{"compound": "AgCaCrF₆", "space_group": "P3̄1c, trigonal", "method": "r2SCAN+U", "computed Eg [eV]": 3.54}
{"compound": "AgHgSI", "space_group": "Pmma", "method": "HSE06+D3", "computed minimum direct band gap [eV]": 2.45, "crystal density [g/cm^3]": 6.92, "energy above the lowest-energy combination of other phases [meV per atom]": 1, "observed": "AgHgSI (high-temperature orthorhombic): density = 6.7 g/cm³ (X-ray density)"}
{"compound": "Hg3AsTe4Cl", "space_group": "P63mc", "method": "r2SCAN+rVV10", "net spin moment [μ_B/atom]": 0.00}
{"compound": "Ag₂ZnO₂", "space_group": "P4₁2₁2, tetragonal", "method": "DFT (r2SCAN)", "net spin moment [μ_B/atom]": 0.00}
{"compound": "La2W2Co15", "space_group": "R-3m", "method": "the learned potential PET-OMATPES, at its own relaxed structure and not DFT's", "equilibrium volume predicted by a machine-learned interatomic potential [A^3/atom]": 13.51, "MLIP formation energy (MLIP-relaxed structures) [eV atom⁻¹]": 0.054, "energy relative to competing phases from a machine-learning potential at its own optimized geometries [meV per atom]": 91}
{"compound": "Cs₇Na₅Ce₄F₂₄", "space_group": "Cm, monoclinic", "method": "r2SCAN+U", "mean atomic volume [A^3/atom]": 19.4}
{"compound": "Li3MoCl6", "space_group": "R3m", "method": "r2SCAN+D4", "computed minimum direct band gap [eV]": 2.41}
{"compound": "Mn2Ga3", "space_group": "P4/m", "method": "DFT (r2SCAN)", "incompressibility [GPa]": 90}
{"compound": "Cs₆HgBiF₂", "space_group": "Fm3̄m, cubic", "method": "DFT (PBEsol)", "mean atomic volume [A^3/atom]": 40.3}
{"compound": "CuFeBr₄", "space_group": "P4̄2c, tetragonal", "method": "r2SCAN+U", "maximum local magnetic moment [μ_B]": 3.84, "spontaneous magnetization [T]": 0.00, "energy change from FM to the most stable non-FM ordering [meV per magnetic atom]": -8}
{"compound": "MnWO₄", "space_group": "I4₁md, tetragonal", "method": "PBE+U", "maximum local magnetic moment [μ_B]": 4.10, "spontaneous magnetization [T]": 0.00, "energy change from FM to the most stable non-FM ordering [meV per magnetic atom]": -4, "observed": "MnWO4 (P2/c): ordered moment = 4.42 μB (for Mn)"}
{"compound": "Co₃Al₃Cr₂O₁₂", "space_group": "R3, rhombohedral", "method": "DFT (r2SCAN)", "maximum local magnetic moment [μ_B]": 2.34, "spontaneous magnetization [T]": 0.00, "energy change from FM to the most stable non-FM ordering [meV per magnetic atom]": -98}